{"compound": "orthorhombic Na₂Ni₃O₄", "space_group": "#71", "method": "DFT (PBEsol)", "average volume per atom [Å³/atom]": 10.2}